Q: What does r2SCAN+rVV10 give for the cesium lanthanum cerium sulfide Cs$_2$La$_2$CeS$_6$ (C2/m)?
A: The energy offset between the first and second valence bands is 0.09 eV.

Task: estimate the r2SCAN result for copper magnesium tin selenide (Pmn2$_1$).
Answer: energy offset between the first and second valence bands 0.00 eV

Q: What does r2SCAN give for In4B6O15 (R3)?
A: The energy offset between the first and second valence bands is 0.25 eV.

Task: estimate the r2SCAN+rVV10 result for C$_9$H$_4$Cl$_3$IO (P-1).
Answer: energy offset between the first and second valence bands 0.04 eV

Q: What does r2SCAN+rVV10 give for the potassium lithium titanium selenide K$_2$Li$_2$TiSe$_4$ (I-42m)?
A: The energy offset between the first and second valence bands is 0.01 eV.

Q: What does r2SCAN+rVV10 give for Br$_2$ClCs$_4$H (P2/m)?
A: The energy offset between the first and second valence bands is 1.69 eV.

Q: What does r2SCAN+rVV10 give for Cs$_2$H$_2$S$_4$Th (P-1)?
A: The energy offset between the first and second valence bands is 0.09 eV.

Q: What does r2SCAN+rVV10 give for the potassium sodium thallium chloride KNa$_2$TlCl$_4$ (P2/m)?
A: The energy offset between the first and second valence bands is 1.10 eV.

Task: estimate the r2SCAN result for lanthanum oxyorthosilicate (C2/c).
Answer: energy offset between the first and second valence bands 0.00 eV

Task: estimate the r2SCAN+rVV10 result for orthorhombic LiRb2AsS4 (#70).
Answer: energy offset between the first and second valence bands 0.00 eV

Q: What does r2SCAN give for the sodium cadmium gallium sulfide NaCd$_2$GaS$_4$ (I-42m)?
A: The energy offset between the first and second valence bands is 0.16 eV.

Task: estimate the r2SCAN result for the sodium lithium zirconium selenide Na$_3$LiZr$_3$Se$_8$ (R-3m).
Answer: energy offset between the first and second valence bands 0.34 eV

Task: estimate the r2SCAN+rVV10 result for AuCl$_2$S$_2$ (P-1).
Answer: energy offset between the first and second valence bands 0.28 eV

Q: What does r2SCAN+rVV10 give for C$_{24}$H$_{23}$BrO$_3$ (P1)?
A: The energy offset between the first and second valence bands is 0.55 eV.

Task: estimate the r2SCAN result for the sodium yttrium indium oxide Na$_2$YInO$_4$ (P2/m).
Answer: energy offset between the first and second valence bands 0.00 eV

Task: estimate the r2SCAN+rVV10 result for C$_6$H$_{10}$S (C2/c).
Answer: energy offset between the first and second valence bands 0.00 eV

Task: estimate the r2SCAN+rVV10 result for the rubidium telluride Rb$_2$Te$_3$ (Pnma).
Answer: energy offset between the first and second valence bands 0.00 eV

Q: What does r2SCAN+rVV10 give for the cesium gold zirconium telluride Cs$_2$Au$_2$ZrTe$_4$ (C222)?
A: The energy offset between the first and second valence bands is 0.19 eV.

Task: estimate the r2SCAN+rVV10 result for niobium pentachloride (P2$_1$/c).
Answer: energy offset between the first and second valence bands 0.00 eV

Q: What does r2SCAN give for the lithium tantalum oxide Li$_3$Ta$_7$O$_{19}$ (P6$_3$/m)?
A: The energy offset between the first and second valence bands is 0.00 eV.

Q: What does r2SCAN give for Tl3Mg2PaS6 (C2/m)?
A: The energy offset between the first and second valence bands is 0.52 eV.

Q: What does r2SCAN give for CaAl12Si4O27 (P-3)?
A: The energy offset between the first and second valence bands is 0.00 eV.

Q: What does r2SCAN+rVV10 give for thallium hexachlorostannate (Fm-3m)?
A: The energy offset between the first and second valence bands is 0.00 eV.

Task: estimate the r2SCAN+rVV10 result for the rubidium molybdenum phosphide Rb$_6$MoP$_4$ (P6$_3$mc).
Answer: energy offset between the first and second valence bands 0.16 eV

Task: estimate the r2SCAN result for Cu$_6$Se$_2$Te (C2/c).
Answer: energy offset between the first and second valence bands 0.28 eV

Task: estimate the r2SCAN+rVV10 result for C$_{16}$H$_{28}$O$_2$S$_2$Si$_4$ (P-1).
Answer: energy offset between the first and second valence bands 0.19 eV

Q: What does r2SCAN give for Cl$_2$O$_2$Sr$_2$Zn (I4/mmm)?
A: The energy offset between the first and second valence bands is 1.49 eV.

Task: estimate the r2SCAN result for the cesium potassium lithium hydride CsKLiH$_3$ (P2$_1$/m).
Answer: energy offset between the first and second valence bands 0.00 eV

Task: estimate the r2SCAN+rVV10 result for C$_{14}$H$_{14}$F$_6$N$_2$O$_6$S$_2$ (P-1).
Answer: energy offset between the first and second valence bands 0.00 eV

Task: estimate the r2SCAN+rVV10 result for the rubidium promethium bismuth sulfide Rb$_2$PmBiS$_4$ (P2/m).
Answer: energy offset between the first and second valence bands 0.52 eV

Task: estimate the r2SCAN result for the yttrium cadmium phosphide YCd$_3$P$_3$ (P6$_3$/mmc).
Answer: energy offset between the first and second valence bands 0.00 eV

Q: What does r2SCAN give for NdIrH6 (R-3m)?
A: The energy offset between the first and second valence bands is 0.00 eV.